Q: What does r2SCAN-D4//ωB97X-D3(BJ) give for gaseous CrI2⁺ (sextet, rearranged, cation of: chromium diiodide) (remark: the quartet is spin-contaminated, so the true gap may differ much)?
A: The electronic energy of the quartet relative to the sextet is 0.19 eV.

Task: estimate the ωB97M-V//ωB97X-D3(BJ) result for gaseous MoCl(NH2)⁻ (sextet, anion of: amidochloromolybdenum) (remark: a ground state's spin is unsure).
Answer: electronic energy of the quartet relative to the sextet 0.06 eV

Task: estimate the r2SCAN-D4//ωB97X-D3(BJ) result for gaseous MnMe(CO)3⁺ (sextet, cation of: tricarbonyl(methyl)manganese) (remark: a ground state's spin is unsure).
Answer: electronic energy of the quartet relative to the sextet -0.16 eV

Task: estimate the ωB97M-V//ωB97X-D3(BJ) result for gaseous Cr(CO)3⁻ (sextet, anion of: tricarbonylchromium) (remark: the quartet is spin-contaminated, so the true gap may differ much; a ground state's spin is unsure).
Answer: electronic energy of the quartet relative to the sextet 0.13 eV

Task: estimate the r2SCAN-D4//ωB97X-D3(BJ) result for gaseous ReCl3⁻ (sextet, anion of: rhenium trichloride) (remark: a ground state's spin is unsure; the ion may have a lower form).
Answer: electronic energy of the quartet relative to the sextet 0.11 eV

Q: What does ωB97M-V//ωB97X-D3(BJ) give for gaseous Fe(O2CH)2⁺ (sextet, cation of: bis(formato)iron)?
A: The electronic energy of the quartet relative to the sextet is 0.36 eV.

Task: estimate the B2GP-PLYP-D3(BJ)//ωB97X-D3(BJ) result for gaseous MnI(CO)4⁺ (sextet, cation of: tetracarbonyliodomanganese) (remark: a ground state's spin is unsure).
Answer: electronic energy of the quartet relative to the sextet 0.46 eV

Task: estimate the PBE0-D3(BJ)//ωB97X-D3(BJ) result for gaseous Fe(OH) (name: hydroxoiron) (remark: the quartet is spin-contaminated, so the true gap may differ much; a ground state's spin is unsure).
Answer: electronic energy of the quartet relative to the sextet 0.25 eV

Task: estimate the PBE0-D3(BJ)//ωB97X-D3(BJ) result for gaseous FeS2⁻ (sextet, anion of: iron disulfide) (remark: the quartet is spin-contaminated, so the true gap may differ much).
Answer: electronic energy of the quartet relative to the sextet 0.39 eV

Q: What does PBE0-D3(BJ)//ωB97X-D3(BJ) give for gaseous Mo(C4H6)⁻ (sextet, anion of: (butadiene)molybdenum) (remark: a ground state's spin is unsure)?
A: The electronic energy of the quartet relative to the sextet is -0.04 eV.

Q: What does r2SCAN-D4//ωB97X-D3(BJ) give for gaseous MoMeCl⁻ (sextet, anion of: chloro(methyl)molybdenum)?
A: The electronic energy of the quartet relative to the sextet is 0.77 eV.

Q: What does PBE0-D3(BJ)//ωB97X-D3(BJ) give for gaseous FeF2(CO)2⁺ (sextet, cation of: dicarbonyldifluoroiron) (remark: a ground state's spin is unsure)?
A: The electronic energy of the quartet relative to the sextet is 0.04 eV.

Task: estimate the ωB97M-V//ωB97X-D3(BJ) result for gaseous OsBr2⁺ (sextet, cation of: osmium dibromide).
Answer: electronic energy of the quartet relative to the sextet 0.18 eV

Q: What does PBE0-D3(BJ)//ωB97X-D3(BJ) give for gaseous NbBr⁻ (sextet, anion of: niobium monobromide) (remark: a ground state's spin is unsure)?
A: The electronic energy of the quartet relative to the sextet is 0.45 eV.

Task: estimate the ωB97M-V//ωB97X-D3(BJ) result for gaseous FeS⁻ (sextet, anion of: iron monosulfide) (remark: the quartet is spin-contaminated, so the true gap may differ much; a ground state's spin is unsure).
Answer: electronic energy of the quartet relative to the sextet -0.07 eV

Task: estimate the r2SCAN-D4//ωB97X-D3(BJ) result for gaseous WF (name: tungsten monofluoride).
Answer: electronic energy of the quartet relative to the sextet 0.57 eV

Q: What does B2GP-PLYP-D3(BJ)//ωB97X-D3(BJ) give for gaseous Mo(PH3)⁻ (sextet, anion of: (phosphine)molybdenum) (remark: the quartet is spin-contaminated, so the true gap may differ much; the ion is at best metastable)?
A: The electronic energy of the quartet relative to the sextet is 0.36 eV.

Task: estimate the r2SCAN-D4//ωB97X-D3(BJ) result for gaseous MoCl(OH)⁻ (sextet, anion of: chloro(hydroxo)molybdenum).
Answer: electronic energy of the quartet relative to the sextet 0.67 eV

Task: estimate the B2GP-PLYP-D3(BJ)//ωB97X-D3(BJ) result for gaseous WH2⁺ (sextet, rearranged, cation of: tungsten dihydride).
Answer: electronic energy of the quartet relative to the sextet 0.21 eV

Task: estimate the B2GP-PLYP-D3(BJ)//ωB97X-D3(BJ) result for gaseous MoS⁻ (sextet, anion of: molybdenum monosulfide) (remark: the quartet is spin-contaminated, so the true gap may differ much).
Answer: electronic energy of the quartet relative to the sextet 0.42 eV

Task: estimate the B2GP-PLYP-D3(BJ)//ωB97X-D3(BJ) result for gaseous Mo(CO)(PH3)⁺ (sextet, cation of: carbonyl(phosphine)molybdenum).
Answer: electronic energy of the quartet relative to the sextet 0.32 eV

Task: estimate the PBE0-D3(BJ)//ωB97X-D3(BJ) result for gaseous Mo(CO)2⁺ (sextet, cation of: dicarbonylmolybdenum).
Answer: electronic energy of the quartet relative to the sextet 0.05 eV

Q: What does r2SCAN-D4//ωB97X-D3(BJ) give for gaseous MoEtCl⁻ (sextet, rearranged, anion of: chloro(ethyl)molybdenum)?
A: The electronic energy of the quartet relative to the sextet is 0.52 eV.

Task: estimate the B2GP-PLYP-D3(BJ)//ωB97X-D3(BJ) result for gaseous WI2⁻ (sextet, anion of: tungsten diiodide).
Answer: electronic energy of the quartet relative to the sextet 0.48 eV